Calculated properties

Crystal, Case, Functional, Remark, Result
AlOF in the amorphous phase, "reaction Al* + 3 F* + pyridine(g) → Al vacancy + AlF3(py)(g) (py = pyridine) at a top Al atom (originally bonded to 4 F and 2 O), in a rebuilt form of the surface, 1.39 nm² cell", RPBE//r2SCAN+rVV10, not checked against measurements; one site of one small amorphous model, overall ΔE per removed atom 1.51 eV
free-standing wurtzite (P6_3mc) AlN(10-10) slab with 6 cation layers, "at -2% biaxial strain, bare", r2SCAN+rVV10, not checked against measurements; the k-mesh can miss a band edge, "mean electron affinity χ of the two faces, referenced to the bulk conduction band minimum 1.11 eV"